DFT results

Within PBEsol on HSE06 geometries, Ge on Al's site next to Li on Al's site in wurtzite AlN (P63mc) (charge 0, spin 1/2, about Cs symmetry, nucleus: Al with 4 N at 1.87 to 1.91 Å, 1.89 Å from the atom with the most spin, mean of 2 alike) is found to have an e²qQ/h of ²⁷Al of 5.20 MHz and a spin density integrated over the atom's Voronoi cell of -0.001 electrons.

Within HSE06, the Ta$_{i}$ defect in α-aluminum oxide (charge +1, spin 1, about S6 symmetry, nucleus: Al with 6 O at 1.79 to 2.23 Å, 2.3 Å from the atom with the most spin, mean of 2 alike) is found to have an e²qQ/h of ²⁷Al of -13.9 MHz, a η$_Q$ of 0.00, a spin density integrated over the atom's Voronoi cell of 0.023 electrons, a s-projected spin magnetization within the atom's PAW sphere of -0.005 electrons, an integrated p spin density inside the atomic PAW sphere of -0.001 electrons and a d contribution to the site's PAW-sphere spin magnetisation of 0.006 electrons.